formula  symmetry  system  functional  remark  result
InAlN2  P3m1  -  DFT (PBE)  -  average electron effective mass 0.14 m₀
CoIrNiSi6 (cobalt iridium nickel silicide)  P3m1, no. 156  -  MACE-MPA-0 (machine-learned potential)  -  wavenumber of the lowest-lying optical phonon at the Brillouin zone centre (negative if imaginary) 64.67 cm-1
TlSbTi2O6  Amm2, no. 38  -  DFT (PBEsol)  -  ΔHf -2.30 eV atom⁻¹
In2Ga3P2As3  Cm, no. 8  -  DFT (PBE)  -  calculated band-gap energy 0.60 eV
RbMnSb (rubidium manganese antimonide)  P4/nmm, no. 129  -  TASK  -  magnetization M 0.00 Bohr magnetons per atom
HfCl3 (hafnium trichloride)  P6_3/mcm, no. 193  -  PET-OMAD-S (machine-learned potential)  doubtful: it includes the strain energy of another functional's geometry  relative energy E_rel (reference: P-31m structure) -42.96 meV atom⁻¹
WMo2Si6 (tungsten molybdenum silicide)  C222, no. 21  uniaxial strain ∥ [001]: -2.4%  PET-OMAD-S+D3(BJ) (machine-learned potential)  -  strain energy Es 8.092 meV atom⁻¹; uniaxial tensile stress (negative in compression) -8.585 GPa
GeSe2 (germanium diselenide)  Fdd2, no. 43  (001) plane strained biaxially by +2.25%, remaining dimensions unchanged  DFT (PBE)  -  average electron effective mass 0.32 m₀